Calculated properties

r²SCAN+rVV10 gives GaHf3N2 (space group P63/mmc) a ratio of the second-largest to the largest principal plasma energy of 1, a planar-surface α_s of 40 %, a daylight transmittance at a film thickness of 10 nm of 17 %, a plasmonic quality factor −ε_1/ε_2 at 633 nm of 0.10, a reflectivity at 633 nm of 60 % and an absolute reflectance anisotropy between polarizations at 633 nm of 4 points.
r2SCAN meta-GGA predicts that Al₃Sr (space group R-3m) has a ratio of the second-largest to the largest principal plasma energy of 1, a planar-surface α_s of 31 %, a daylight transmittance at a film thickness of 10 nm of 17 %, a plasmonic quality factor −ε_1/ε_2 at 350 nm of 0.85, a reflectivity at 350 nm of 67 % and an absolute reflectance anisotropy between polarizations at 350 nm of 10 points.
r2SCAN meta-GGA predicts that Ti₃N₂ (space group Pnma) has a ratio of the second-largest to the largest principal plasma energy of 0.75, a planar-surface α_s of 41 %, a daylight transmittance at a film thickness of 10 nm of 21 %, a plasmonic quality factor −ε_1/ε_2 at 532 nm of 0.18, a reflectivity at 532 nm of 57 % and an absolute reflectance anisotropy between polarizations at 532 nm of 3 points.
r2SCAN meta-GGA gives Ga₄AuPt (space group P4/mmm) a ratio of the second-largest to the largest principal plasma energy of 1, a planar-surface α_s of 26 %, a daylight transmittance at a film thickness of 10 nm of 38 %, a plasmonic quality factor −ε_1/ε_2 at 633 nm of 1.18, a reflectivity at 633 nm of 72 % and an absolute reflectance anisotropy between polarizations at 633 nm of 1 points.
r2SCAN meta-GGA gives Nb₄N₅ (space group I4/m) a ratio of the second-largest to the largest principal plasma energy of 0.38, a planar-surface α_s of 39 %, a daylight transmittance at a film thickness of 10 nm of 27 %, a plasmonic quality factor −ε_1/ε_2 at 633 nm of 0.26, a reflectivity at 633 nm of 66 % and an absolute reflectance anisotropy between polarizations at 633 nm of 3 points.
r2SCAN meta-GGA gives Al₂PtPd₂Mg (space group Pmc2₁) a ratio of the second-largest to the largest principal plasma energy of 0.92, a planar-surface α_s of 27 %, a daylight transmittance at a film thickness of 10 nm of 53 %, a plasmonic quality factor −ε_1/ε_2 at 800 nm of 3.34, a reflectivity at 800 nm of 89 % and an absolute reflectance anisotropy between polarizations at 800 nm of 6 points.
r2SCAN meta-GGA gives AlZr6N4 (space group Cmcm) a ratio of the second-largest to the largest principal plasma energy of 0.67, a planar-surface α_s of 43 %, a daylight transmittance at a film thickness of 200 nm of 0.00 %, a plasmonic quality factor −ε_1/ε_2 at 555 nm of 0.04, a reflectivity at 555 nm of 48 % and an absolute reflectance anisotropy between polarizations at 555 nm of 5 points.
r2SCAN meta-GGA gives Cu₄CaAs₂ (space group R-3m) a ratio of the second-largest to the largest principal plasma energy of 1, a planar-surface α_s of 55 %, a daylight transmittance at a film thickness of 10 nm of 23 %, a plasmonic quality factor −ε_1/ε_2 at 800 nm of 0.00, a reflectivity at 800 nm of 47 % and an absolute reflectance anisotropy between polarizations at 800 nm of 2 points.
r2SCAN meta-GGA gives Bi₅NiSrLi₃ (space group P2₁/m) a ratio of the second-largest to the largest principal plasma energy of 0.97, a planar-surface α_s of 28 %, a daylight transmittance at a film thickness of 10 nm of 62 %, a plasmonic quality factor −ε_1/ε_2 at 633 nm of 3.18, a reflectivity at 633 nm of 67 % and an absolute reflectance anisotropy between polarizations at 633 nm of 73 points.
r²SCAN+rVV10 predicts that GaBi (space group P4/nmm) has a ratio of the second-largest to the largest principal plasma energy of 1, a planar-surface α_s of 25 %, a daylight transmittance at a film thickness of 10 nm of 28 %, a plasmonic quality factor −ε_1/ε_2 at 633 nm of 1.25, a reflectivity at 633 nm of 74 % and an absolute reflectance anisotropy between polarizations at 633 nm of 44 points.
r²SCAN+rVV10 gives Ta₃C₂ (space group R-3m) a ratio of the second-largest to the largest principal plasma energy of 0.70, a planar-surface α_s of 42 %, a daylight transmittance at a film thickness of 10 nm of 22 %, a plasmonic quality factor −ε_1/ε_2 at 633 nm of 0.00, a reflectivity at 633 nm of 56 % and an absolute reflectance anisotropy between polarizations at 633 nm of 3 points.
r2SCAN meta-GGA predicts that WC-type NbN (remark: only rough, in a semimetal) has a ratio of the second-largest to the largest principal plasma energy of 1.